Calculated properties

At the r²SCAN level, CaO4Pu [R-3m] shows an electron effective mass of 7.80 m₀.
According to r²SCAN, F2O4SeSr2 [C2/c] has an electron effective mass of 0.67 m₀.
According to r²SCAN+rVV10, BeCsGdTe3 [Cmcm] has an electron effective mass of 0.79 m₀.
At the r²SCAN level, O4S3Y4 [Amm2] shows an electron effective mass of 0.41 m₀.
At the r²SCAN level, CdF6K2Pd [Fm-3m] shows an electron effective mass of 1.90 m₀.
At the r²SCAN+rVV10 level, C8H14N2O7 [P-1] shows an electron effective mass of 25.00 m₀.
According to r²SCAN+rVV10, H2PoRa2 [I4/mmm] has an electron effective mass of 0.35 m₀.
At the r²SCAN+rVV10 level, Br2CdFTl [P2_1/m] shows an electron effective mass of 0.57 m₀.
According to r²SCAN, bismuth metasilicate [C2/c] has an electron effective mass of 0.97 m₀.
According to r²SCAN+rVV10, Cl6KLiSn [P-31c] has an electron effective mass of 1.90 m₀.
According to r²SCAN, Mg2Na3NpSe6 [C2/m] has an electron effective mass of 3.60 m₀.
According to r²SCAN, CsF6O6Sc3Se2 [P-3m1] has an electron effective mass of 1.80 m₀.